DFT results

When Ga3P2As in P3m1 is calculated with PBEsol+D3(BJ), the calculated Eg is 1.26 eV. When GeHf5N8 in I-4, no. 82 is calculated with DFT (LDA), the calculated Eg is 1.63 eV. We ran SCAN on RhCu in P-6m2 and found that its calculated Eg is 0.00 eV. We ran DFT-PBE on GeC2O6 in C2, no. 5 and found that its calculated Eg is 4.10 eV. When hafnium titanate in P-3m1, no. 164 is calculated with HSE03, the calculated Eg is 4.79 eV. Measurements on HfTiO4 (orthorhombic, Pbcn) find an optical gap of 3.42 eV (film, annealed, indirect allowed transition, XPS Hf:Ti 0.38:0.62, optical absorption). We ran SCAN on PtCoSi4 in R-3m, no. 166 and found that its calculated Eg is 0.00 eV. When Pb3GeSn2 in Imm2, no. 44 ((010) plane strained biaxially by +1.5%) is calculated with DFT-PBEsol, the calculated Eg is 0.00 eV. When InAgCs2Br3Cl3 in Fmm2, no. 42 is calculated with DFT-PBE, the calculated Eg is 0.43 eV. We ran DFT (r2SCAN) on ZrTi2SrO6 in P4/mmm, no. 123 (under 16 GPa) and found that its calculated Eg is 0.00 eV. When BiHfBaNaO6 in F-43m, no. 216 is calculated with PBE0@PBE, the calculated Eg is 3.85 eV. We ran HSE06@PBE on Cd3F2Br2Cl2 in Fmmm (+2% uniaxial strain along [010], other dimensions held) and found that its calculated Eg is 3.44 eV. We ran AM05 on Hg2TeS in P-4m2, no. 115 and found that its calculated Eg is 0.00 eV. We ran GFN1-xTB (tight binding) on SnGeSi5C5 in Cm, no. 8 (+2% (001) biaxial strain, out-of-plane dimension fixed) and found that its calculated Eg is 0.00 eV. When ZnMg3Cd4Te8 in I-4m2, no. 119 (under 1.5 GPa) is calculated with HSE06@PBE, the calculated Eg is 2.15 eV. We ran DFT (r2SCAN) on In3GaP2As2 in P3m1 and found that its calculated Eg is 0.42 eV. When InGa3O6 in R3 is calculated with HSE06@PBE, the calculated Eg is 3.77 eV. Experimentally, (In0.25Ga0.75)2O3 (alloy) has a band gap of 4.55 eV (film).